Simulation summary

[r2SCAN+rVV10] W(N3)6 [P-3], (2-1-11) surface (remark: perhaps lowered by a distortion): γ_surf = 0.14 J m⁻²
[r²SCAN] dirhenium heptoxide [#36], (100) face: γ_surf = 0.07 J m⁻²
[r²SCAN] nickel platinum silicide NiPt2Si6 [#71], (010) face, without spin polarization: γ_surf = 0.87 J m⁻²
[r2SCAN+rVV10] Sn7In9OTe15 [#160], (10-10) face: γ_surf = 0.36 J m⁻²
[r²SCAN] Ta7La7LiIO32 [#1], (010) face (remark: may be polar): γ_surf = 1.21 J m⁻²
[r²SCAN] zirconium telluride Zr19Te20 [#6], (10-3) face: γ_surf = 0.97 J m⁻²
[r²SCAN] Ta6CN2 [#162], (2-1-12) face: γ_surf = 3.13 J m⁻²
[r²SCAN] Ta5Zn [P4/mmm], (001) surface: γ_surf = 2.17 J m⁻²
[r²SCAN] W2BiSe4Br3 [#149], (0001) face: γ_surf = 0.02 J m⁻²
[r²SCAN] Na2Tl5Ag3Mg2Hg2S14 [C2/m], (40-1) surface (remark: perhaps lowered by a distortion): γ_surf = 0.38 J m⁻²
[r²SCAN] zinc carbodiimide [#122], (110) face: γ_surf = 0.58 J m⁻²
[r²SCAN] lead iridium oxide Pb5Ir3O14 [#166], (10-14) face: γ_surf = 0.97 J m⁻²